Crystal  Symmetry  System  Theory  Remark  Result
hydroxylated α-cristobalite SiO2(101) (single silanols, 4.9 OH/nm²)  -  O atom (in C4H15HfN2O3Si; bonded to H and Hf; one of 2 alike) of the adsorbed product of the step Hf-O-H* + SiH(NMe2)3 → Hf-O-SiH(NMe2)2* + HNMe2 (earlier: HfCl4 binds at O-H and loses Cl as HCl, then H2O replaces the grafted group's Cl with OH, releasing HCl (three times)), adsorbed at an areal density of 0.61/nm²  HSE06 ΔSCF on r²SCAN+rVV10 geometries  not checked against measurements; the product may have lower forms  O 1s binding energy shift relative to O bonded to 2 H in gas-phase H2O -2.34 eV
amorphous InGaZnO4 (cooled at 270 K/ps)  -  O atom (neighbours Ga at 1.86 Å (which has 5 O), Ga at 1.87 Å (3 O), Zn at 1.95 Å (5 O); 3.23 Å from the defect) at an O vacancy (charge 0; the missing O was bonded to 1 In, 2 Ga and 1 Zn; nearest metals Ga at 1.5 Å, Zn at 1.7 Å, Ga at 2.4 Å, In at 2.5 Å and In at 3.5 Å)  r²SCAN ΔSCF  not checked against measurements; a learned potential made the glass  O 1s XPS binding energy shift vs. the mean over O atoms in the defect-free film 0.05 eV
monoclinic ZrO2  P21/c  Si on Zr's site next to interstitial F, charge -1, atom: O with 1 Si at 1.60 Å and 2 Zr at 2.14 to 2.23 Å, 1.6 Å from the defect  HSE06 ΔSCF on r²SCAN geometries  such values missed their lab check  oxygen 1s core-electron binding energy minus its value at the same site in the defect-free lattice 1.38 eV; ΔEB(O 1s) relative to the perfect-crystal O site average 1.13 eV
α-Al2O3  R-3c  Si on Al's site next to interstitial O, charge -1, atom: O with 4 Al at 1.86 to 1.97 Å and 3 O at 2.16 to 2.28 Å, part of the defect  r²SCAN ΔSCF  such values missed their lab check  ΔBE(O 1s) vs. defect-free bulk -1.73 eV; O 1s initial-state CLS vs. defect-free bulk -1.73 eV; final-state relaxation contribution to the O 1s BE shift from the perfect-lattice value 0.00 eV
ordered Hf0.5Zr0.5O2  No. 7  Sc_{Hf} defect, polar orthorhombic phase, Hf and Zr in alternate (001) planes, charge -1, atom: O with 2 Zr at 2.10 to 2.24 Å, 1 Hf at 2.19 Å and 1 Sc at 2.19 Å, 2.2 Å from the defect  r²SCAN ΔSCF  such values missed their lab check  oxygen 1s core-electron binding energy minus its value at the same site in the defect-free lattice -0.43 eV; ΔEB(O 1s) relative to the perfect-crystal O site average -0.20 eV; initial-state contribution to the O 1s core-level shift relative to the same site in the perfect crystal -0.39 eV; final-state relaxation contribution to the O 1s BE shift from the perfect-lattice value at the same site -0.04 eV
Ga2O3 in the amorphous phase  -  O atom (neighbours Ga at 1.83 Å (which has 4 O), Ga at 1.93 Å (4 O), Ga at 2.02 Å (5 O); 2.38 Å from the defect) at an O vacancy (charge 0; the missing O was bonded to 4 Ga; nearest metals Ga at 1.4 Å, Ga at 2.0 Å, Ga at 2.1 Å, Ga at 2.2 Å and Ga at 3.4 Å)  HSE06 ΔSCF on r²SCAN geometries  not checked against measurements; a learned potential made the glass  O 1s XPS binding energy shift vs. the mean over O atoms in the defect-free film 0.09 eV
Si(100)-(2×1), with one OH and one H on each dimer, and every OH on the same side of the row  -  O atom (in CH4O2S, which has no bond to the surface; bonded to H and S; donating an H bond to O) of reacted MeSO3H (split into CH4O2S (with no bond to the surface) and O (on Si)), coverage 0.85 per nm²  r²SCAN ΔSCF on r²SCAN+rVV10 geometries  not checked against measurements; other products may be lower  core-level O 1s binding-energy shift (relative to O bonded to H and S in gaseous MeSO3H) -3.15 eV; initial-state part of the O 1s shift (relative to O bonded to H and S in gaseous MeSO3H) -1.27 eV; final-state (screening) part of the O 1s shift (relative to O bonded to H and S in gaseous MeSO3H) -1.88 eV
a-HfO2/a-SiO2 capacitor with TiN(001) top and bottom electrodes and an extra 1.7 O atoms per nm²  -  O atom (bonded to 1 Ti at 2.06 Å, 2 Hf at 2.14 to 2.21 Å and 1 La at 2.48 Å; bonded to the added La; 2.1 Å into the amorphous HfO2 from the electrode's outer plane) at La on Hf's site (2.9 Å into the amorphous HfO2 from the electrode's outer plane) in a stack  LAK ΔSCF on r²SCAN geometries  atoms' shifts narrowly missed their lab check; one small model of the interface; includes a wider rearrangement of the stack  O 1s chemical shift relative to the same atom in the absence of the defect -0.44 eV
rhombohedral LaAlO3  -  H_{i} defect, charge +1, atom: O with 1 H at 0.98 Å, 2 Al at 1.97 to 2.07 Å and 4 La at 2.56 to 3.01 Å, 1.0 Å from the defect  r²SCAN ΔSCF  such values missed their lab check  ΔBE(O 1s) vs. defect-free bulk 2.48 eV; O 1s initial-state CLS vs. defect-free bulk 1.95 eV; final-state relaxation contribution to the O 1s BE shift from the perfect-lattice value 0.53 eV
amorphous In-Zn mixed oxide with a molar In-to-Zn ratio of 2:1  -  O atom (of a hydroxyl; neighbours Zn at 2.08 Å (which has 5 O), In at 2.24 Å (5 O), Zn at 2.26 Å (5 O); H at 0.980 Å; 0.98 Å from the defect) at interstitial H (charge -1; as a hydroxyl; nearest metals Zn at 2.5 Å, Zn at 2.6 Å, In at 2.6 Å, In at 2.6 Å and In at 2.8 Å)  LAK ΔSCF on r²SCAN geometries  a learned potential made the glass; it may ionize in a larger cell; metals trap two of the electrons, and in HSE06 such forms are almost never as stable as charge +1; includes a lasting rearrangement of the glass; without the cell's charged background, about 0.2 eV higher per unit of positive charge  O 1s XPS binding energy shift vs. the mean over O atoms in the defect-free film 1.24 eV
SiO2 on (110)-oriented Si  -  O atom (bonded to 2 Si at 1.62 to 1.64 Å with an angle of 135°; 3.3 Å from the defect's centre; 0.5 Å into the amorphous SiO2 from the interface) at a Si dangling bond (backed by three Si, a centre of the Pb family) (charge +1; 1.3 Å into the Si from the interface) in a stack  HSE06 ΔSCF  atoms' shifts narrowly missed their lab check; one small model of the interface  O 1s core-electron binding energy shift (ΔCEBE), zeroed at the interior average of the amorphous SiO2 film without the defect -0.54 eV
monoclinic HfO2  P21/c  C on O's site next to interstitial H, charge +3, on the O site with 3 Hf at 2.04 to 2.14 Å, atom: O with 1 C at 1.46 Å and 3 Hf at 2.20 to 2.32 Å, 1.5 Å from the defect  PBEsol ΔSCF on r²SCAN geometries  such values missed their lab check  oxygen 1s core-electron binding energy minus its value at the same site in the defect-free lattice 2.50 eV; ΔEB(O 1s) relative to the perfect-crystal O site average 2.73 eV